DFT results

We ran r2SCAN on SnGaPt$_{2}$Ca (P4/nmm, No. 129) and found that its Drude plasma frequency is 4.70 eV, its √⟨v_F²⟩ is 5.59 ×10⁵ m/s, its resistivity–mean free path product (ρλ) is 12.9 ×10⁻¹⁶ Ω m², its smallest principal plasma frequency is 2.95 eV, its largest principal plasma frequency is 5.36 eV and its figure of merit ρλ along the optimal transport axis is 9.84 ×10⁻¹⁶ Ω m².

We ran r2SCAN+U on AgFeF5 (C2/c) and found that its magnetization M is 0.0 μ_B/atom.

When Ca2Au3Sb (Pmm2) is calculated with r2SCAN, the Ca-3d N(E$_{F}$) per eV per Ca atom is 0.32, the Au-5d N(E$_{F}$) per eV per Au atom is 0.046, the Sb-5s N(E$_{F}$) per eV per Sb atom is 0.034 and the Sb-5p N(E$_{F}$) per eV per Sb atom is 0.40.

We ran r2SCAN on hexagonal gadolinium magnesium aluminum sulfide Gd3MgAlS7 (P6_3, #173) and found that its enthalpy of formation is -2.0 eV/atom.

We ran r2SCAN on MnCrTi (Amm2, No. 38) and found that its enthalpy of formation is 0.0 eV/atom.

When MnMg$_{15}$ (P$\bar{6}$m2, No. 187) is calculated with r2SCAN, the Drude plasma frequency is 4.99 eV, the √⟨v_F²⟩ is 7.43 ×10⁵ m/s, the resistivity–mean free path product (ρλ) is 16.0 ×10⁻¹⁶ Ω m², the smallest principal plasma frequency is 4.53 eV, the largest principal plasma frequency is 5.21 eV and the figure of merit ρλ along the optimal transport axis is 14.7 ×10⁻¹⁶ Ω m².

When K$_{2}$TlC$_{2}$O$_{6}$ (C2/m, No. 12) is calculated with r2SCAN, the enthalpy of formation is -1.6 eV/atom.

When Sr2BiO4 (Pbam) is calculated with r2SCAN, the electric field gradient V$_{zz}$ at Sr is -6.03 ×10²¹ V/m², the strontium electric field gradient (EFG) asymmetry parameter is 0.72, the magnitude of the Sr quadrupole coupling constant is 44.5 MHz, the highest zero-field quadrupole resonance frequency of the Sr nuclei is 7.09 MHz, the electric field gradient V$_{zz}$ at Bi is -26.3 ×10²¹ V/m² and the bismuth electric field gradient (EFG) asymmetry parameter is 0.77.

When CrCuP$_{2}$S$_{6}$ (P2$_{1}$/c, No. 14) is calculated with r2SCAN+rVV10, the ∂E$_{g}$/∂p is 34.0 meV/GPa, the calculated ∂E$_{g}$/∂(ln V) is -1.01 eV, the calculated slope of the minimum direct gap vs. ln(V/V$_{0}$) is -0.88 eV, the volume dependence of the magnetic moment, ∂ln m/∂ln V is 0.17 and the bulk modulus (K) is 29.8 GPa.

When Ni$_{4}$TaTi (P4/mmm, No. 123) is calculated with r2SCAN, the calculated band gap with SOC is 0.00 eV.

When C$_{20}$H$_{10}$Cl$_{2}$N$_{2}$O$_{2}$ (P$\bar{1}$, No. 2) is calculated with r2SCAN, the r2SCAN gap without SOC is 1.49 eV.

We ran r2SCAN+rVV10 on C$_{16}$H$_{12}$AgClN$_{2}$O$_{4}$S (P$\bar{1}$, No. 2) and found that its n(Cl 3p) per atom summed over filled states is 1.4 and its barycentre of the filled part of the Cl 3p band referenced to the valence band edge E$_{v}$ is -7.87 eV.